Calculated properties

* Sc4Ru5In [P4/mmm]: r²SCAN n(Sc 3d) per atom summed over filled states 1.8, centre of gravity of the occupied Sc 3d states with respect to the Fermi energy -1.76 eV, n(Ru 4d) per atom summed over filled states 7.6, centre of gravity of the occupied Ru 4d states with respect to the Fermi energy -1.60 eV, n(In 5s) per atom summed over filled states 1.0, centre of gravity of the occupied In 5s states with respect to the Fermi energy -6.20 eV
* Y2FeB10 [Pbam]: r²SCAN n(Y 4d) per atom summed over filled states 1.7, centre of gravity of the occupied Y 4d states with respect to the Fermi energy -4.11 eV, n(Fe 3d) per atom summed over filled states 6.8, centre of gravity of the occupied Fe 3d states with respect to the Fermi energy -1.86 eV, n(B 2p) per atom summed over filled states 2.5, centre of gravity of the occupied B 2p states with respect to the Fermi energy -5.00 eV
* C12H16Cu2N8 [Fdd2]: r2SCAN+rVV10 n(H 1s) per atom summed over filled states 0.7, centroid of the occupied H 1s PDOS (E_VBM = 0) -6.45 eV
* NbV3O8 [Cm]: r2SCAN+U n(Nb 4d) per atom summed over filled states 2.5, centroid of the occupied Nb 4d PDOS (E_VBM = 0) -5.80 eV, n(V 3d) per atom summed over filled states 3.0, centroid of the occupied V 3d PDOS (E_VBM = 0) -3.21 eV, n(O 2p) per atom summed over filled states 4.9, centroid of the occupied O 2p PDOS (E_VBM = 0) -4.28 eV